DFT results

According to DFT-r2SCAN, Ni3YP3 (space group #139) has a density of 5.86 g/cm³, an energy above competing phases of 47 meV/atom, a cohesive energy of 4.90 eV/atom and a states at Fermi level of 0.49 per eV per atom.

At the DFT-r2SCAN level, AmCuO2 (space group #166) shows a density of 8.37 g/cm³, an energy above competing phases of 134 meV/atom and a cohesive energy of 5.15 eV/atom.

According to r²SCAN+rVV10, CaLi2B4C4 (space group #13) has a density of 2.38 g/cm³, an energy above competing phases of 37 meV/atom and a cohesive energy of 6.00 eV/atom.

According to DFT-r2SCAN, MgCoSnO4 (space group Imma) has a density of 5.48 g/cm³, an energy above competing phases of 36 meV/atom and a cohesive energy of 4.97 eV/atom.

At the DFT-r2SCAN level, Mo26Sb (space group #229) shows a density of 10.19 g/cm³.

According to r²SCAN+rVV10, Be2AlSbTe2 (space group Cc) has a density of 4.74 g/cm³, an energy above competing phases of 49 meV/atom and a cohesive energy of 3.56 eV/atom.

According to DFT-r2SCAN, Y3ScO6 (space group Ia-3) has a density of 4.78 g/cm³, an energy above competing phases of 29 meV/atom and a cohesive energy of 7.18 eV/atom.

According to DFT-r2SCAN, GaIn3N4 (space group #186) has a density of 6.75 g/cm³, an energy above competing phases of 21 meV/atom and a cohesive energy of 3.85 eV/atom.

At the r²SCAN+rVV10 level, Bi3SbS6 (space group #11) shows a density of 6.27 g/cm³, an energy above competing phases of 2 meV/atom and a cohesive energy of 3.31 eV/atom.

According to DFT-r2SCAN, GaNi16Si31 (space group #160) has a density of 4.99 g/cm³, an energy above competing phases of 63 meV/atom, a cohesive energy of 4.92 eV/atom and a states at Fermi level of 0.25 per eV per atom.

At the DFT-r2SCAN level, Ga5Ce3O12 (space group #230) shows a density of 6.40 g/cm³, an energy above competing phases of 3 meV/atom, a cohesive energy of 5.74 eV/atom and a states at Fermi level of 0.00 per eV per atom.

According to r²SCAN+U, W2Al2Cu3O12 (space group #201) has a density of 6.97 g/cm³ and an energy above competing phases of 22 meV/atom.